Computed values

When B24ReTi11 [#166] is calculated with DFT-r2SCAN, the ΔE_f is -1.0 eV atom⁻¹.

We ran r2SCAN+rVV10 on orthorhombic La2O7Ti2 [#36] and found that its ΔE_f is -3.7 eV atom⁻¹.

We ran r2SCAN+U on C16CdCo15O48 [#148] and found that its D_calc is 4.28 g cm⁻³ and its formation energy ΔE_cp relative to the most competing phases is 3 meV atom⁻¹.

We ran G₀W₀@r2SCAN on alpha-NaFeO2-type SrHfN2 [R-3m] and found that its theoretical E_g,dir − E_g (G0W0, no excitonic effects) is 0.65 eV.

We ran DFT-r2SCAN on CaF6Zn2 [#162] and found that its D_calc is 4.05 g cm⁻³, its formation energy ΔE_cp relative to the most competing phases is 17 meV atom⁻¹ and its E_coh is 4.25 eV atom⁻¹.

We ran DFT-r2SCAN on V15GeP64 [C2] and found that its D_calc is 3.51 g cm⁻³, its formation energy ΔE_cp relative to the most competing phases is 18 meV atom⁻¹ and its E_coh is 4.03 eV atom⁻¹.

We ran DFT-r2SCAN on a (110)-oriented surface of CdPd4Si2 [#136] and found that its WF is 4.8 eV.

When AlCuSSe [#9] is calculated with the study of doping limits (r2SCAN, against HSE06's band edges), the depth of the n-type pinning level below the bottom of the conduction band is 1.30 eV, the E_pin(p-type) − E_VBM is -0.19 eV and the lower of the n-type and p-type doping limits is -0.19 eV.